rhombohedral ordered TiTa₀.₅Nb₀.₅C₂ (R3̄m, rhombohedral), neutral missing tantalum atom, 32-atom cell
functional: PBEsol
average DOS within approximately ±0.4 eV of the Fermi level: 0.284 states/eV per atom